{"formula": "trigonal Ga2AlNP2", "sg": "P3m1, No. 156", "xc": "SevenNet-0 (machine-learned potential)", "bulk modulus [GPa]": 84}
{"formula": "Pb4Zn2N2AsP", "sg": "Pm", "xc": "MACE-MPA-0+D3(BJ) (machine-learned potential)", "remark": "doubtful: it relaxed to a cell whose proportions differ from the given one's by over 8%", "bulk modulus [GPa]": 29}
{"formula": "Au3Cu", "sg": "Pmmn", "xc": "HSE06", "bulk modulus [GPa]": 140}
{"formula": "monoclinic RbRuS2", "sg": "C2/c, No. 15", "xc": "PET-OMat-S (machine-learned potential)", "bulk modulus [GPa]": 22}
{"formula": "MoSn2", "sg": "Fddd", "xc": "PBEsol", "bulk modulus [GPa]": 130}
{"formula": "Fe12Si5", "sg": "R32", "xc": "PET-OMat-S (machine-learned potential)", "bulk modulus [GPa]": 160}
{"formula": "zinc-blende SnGe", "xc": "LDA", "bulk modulus [GPa]": 56}
{"formula": "orthorhombic RhSbS", "sg": "Pmn21, No. 31", "case": "lattice parameters set to RhAsS values", "xc": "PBEsol", "bulk modulus [GPa]": 244}
{"formula": "orthorhombic Cu2TlBSe4", "sg": "Ama2, No. 40", "xc": "PET-OMat-S (machine-learned potential)", "bulk modulus [GPa]": 60}
{"formula": "TiNb2Ru4Al", "sg": "R-3m", "xc": "r2SCAN", "bulk modulus [GPa]": 245}
{"formula": "cubic Rb4Ta3NbO12", "sg": "Im-3m, No. 229", "xc": "SevenNet-0 (machine-learned potential)", "bulk modulus [GPa]": 182}
{"formula": "Pb2FeH6", "sg": "Fm-3m", "xc": "PET-OMat-S (machine-learned potential)", "bulk modulus [GPa]": 52}
{"formula": "Ge2SnSiO8", "sg": "Pmmm", "xc": "PBEsol", "bulk modulus [GPa]": 239}
{"formula": "tetragonal TaHf6", "sg": "I4/mmm, No. 139", "xc": "r2SCAN", "bulk modulus [GPa]": 112}
{"formula": "tetragonal Y2AuZn3", "sg": "P4mm, No. 99", "xc": "HSE06", "bulk modulus [GPa]": 69}
{"formula": "Ti4Ni5Ga", "sg": "P4/mmm", "xc": "PET-OMat-S (machine-learned potential)", "bulk modulus [GPa]": 153}
{"formula": "orthorhombic Be8ZrTa3", "sg": "Fmmm, No. 69", "xc": "PET-OMat-S (machine-learned potential)", "bulk modulus [GPa]": 152}
{"formula": "tetragonal Cu2InGaSe4", "sg": "I-4, No. 82", "xc": "SOGGA", "bulk modulus [GPa]": 26}
{"formula": "trigonal Mn2Ir3Ge", "sg": "P-3m1, No. 164", "case": "P = 6 GPa", "xc": "r2SCAN", "bulk modulus [GPa]": 272}
{"formula": "tetragonal HfGeN2O", "sg": "I4mm, No. 107", "xc": "SevenNet-0+D3(BJ) (machine-learned potential)", "bulk modulus [GPa]": 142}
{"formula": "monoclinic MnRu2Co3", "sg": "C2/m, No. 12", "xc": "MACE-MPA-0 (machine-learned potential)", "bulk modulus [GPa]": 176}
{"formula": "WMo2VSe8", "sg": "P3m1", "xc": "rVV10", "bulk modulus [GPa]": 48}
{"formula": "hexagonal Hf6Bi2P", "sg": "P-62m, No. 189", "xc": "MACE-MPA-0 (machine-learned potential)", "bulk modulus [GPa]": 134}
{"formula": "Na2HfF6", "sg": "Immm", "xc": "r2SCAN", "bulk modulus [GPa]": 61}
{"formula": "tetragonal Fe2SnSi", "sg": "P4/mmm, No. 123", "xc": "MACE-MPA-0 (machine-learned potential)", "bulk modulus [GPa]": 117}
{"formula": "La8W2Te4SeS", "sg": "C2/m", "case": "on the lattice of La8Sb2Te4SeS", "xc": "PET-OMat-S (machine-learned potential)", "bulk modulus [GPa]": 47}
{"formula": "tetragonal Ti4Pt5Al", "sg": "P4/mmm, No. 123", "xc": "PET-OMat-S (machine-learned potential)", "bulk modulus [GPa]": 185}
{"formula": "MgCdTe2", "sg": "P-4m2", "xc": "r2SCAN", "bulk modulus [GPa]": 39}
{"formula": "MoNi4", "sg": "I4/m", "xc": "HSE06", "bulk modulus [GPa]": 245}
{"formula": "ZnPtSn", "sg": "F-43m", "xc": "PBEsol", "bulk modulus [GPa]": 121}
{"formula": "tetragonal W8Zn", "sg": "I4/mmm, No. 139", "xc": "PET-OMat-S (machine-learned potential)", "bulk modulus [GPa]": 256}
{"formula": "orthorhombic Ba6HfSn3O14", "sg": "Amm2, No. 38", "xc": "MACE-MPA-0+D3(BJ) (machine-learned potential)", "bulk modulus [GPa]": 121}